## MgZrCo2 [Fm-3m]
PBEsol results
density of states within about 0.2 eV of the Fermi level: 0.422 states/eV per atom
mean Fermi velocity: 3.454 10⁵ m/s
shear modulus (Hill average): 72.18 GPa
Young's modulus (Hill average): 185.8 GPa
elastic constant C11: 229.0 GPa
elastic constant C12: 103.5 GPa

## bixbyite In2O3, (111) biaxial strain, ε = -0.75%
PBEsol results
energy relative to the unstrained cell: 1.217 meV/atom
mean in-plane stress, positive in tension: -1.865 GPa

## C34H24Te2 [C2/c]
rVV10 results
remark: without LO-TO splitting
highest zone-center phonon frequency: 3118 cm-1

## RbVN2 [Fd-3m]
r2SCAN results
volume: 17.6 Å³/atom

## Sc4Ga2O [I4/mmm]
OFR2 results
remark: doubtful: the average over energy may be far from the value at the Fermi level itself, and can even change the other way
density of states within about 0.2 eV of the Fermi level: 0.460 states/eV per atom

## RuN3O3Br [P6_3mc], fixed FeN3O3Br cell
r²SCAN+rVV10 results
theoretical smallest direct gap: 1.315 eV

## CdHfO3 [R-3]
r2SCAN results
bulk modulus: 160 GPa

## Cs2SnClBr5 [I4mm]
PBEsol results
volume: 34.4 Å³/atom

## NbMoN2 [P-6m2]
GW (G₀W₀@PBEsol) results
theoretical band gap: 0.00 eV

## Mo4Mn5CrCo2 [C2/m]
SevenNet-l3i5 (machine-learned potential) results
remark: without LO-TO splitting
highest zone-center phonon frequency: 322 cm-1

## CS2 [Pbcn], P = 6 GPa
GW (G₀W₀@PBEsol) results
theoretical band gap: 3.13 eV

## Rh2Pd3 [R-3m]
PET-OMat-S (machine-learned potential) results
bulk modulus: 184 GPa

## C2ClNO [P-1], at 1 GPa
PBEsol+D3 results
theoretical band gap: 3.19 eV

## Ba2SrIn3Ge3H3 [R3], on the lattice of Ba2SrIn3Sn3H3
HSE06 results
theoretical smallest direct gap: 0.378 eV
median energy of the optical transitions: 2.439 eV

## TlMnF3 [Pm-3m], +1% [001] uniaxial strain
PBEsol results
net magnetic moment: 0.00 μB/atom

## InHf3Bi5 [P6/mmm]
r2SCAN results
volume: 31.5 Å³/atom

## SrSbS4 [P-1]
LDA results
mean electron effective mass: 0.53 m_e

## Co2PtPd [P4/mmm], -0.5% [001] uniaxial strain
HSE06 results
theoretical band gap: 0.00 eV

## K6OSe2 [P-3m1], +1.5% shear strain between [1-100] and [0001]
DSH results
onset of strong absorption (10 per μm): 4.692 eV
reflectance at 589 nm: 8.223 %
refractive index at 589 nm: 1.804
extinction coefficient at 589 nm: 0.000
refractive index at 193 nm: 2.573
extinction coefficient at 193 nm: 0.500

## HfCuGa [P-62m]
OFR2 results
density of states within about 0.2 eV of the Fermi level: 0.274 states/eV per atom

## RaSb2O6 [P-31m]
PBEsol results
volume: 16.3 Å³/atom

## Sc5RuAg4 [P4/mmm]
PBEsol results
remark: without LO-TO splitting
highest zone-center phonon frequency: 293 cm-1

## Na2SrO2 [P-3m1]
BLYP results
formation energy: -2.09 eV/atom

## Ru4NbC3N2 [R-3m]
PBEsol results
volume: 10.2 Å³/atom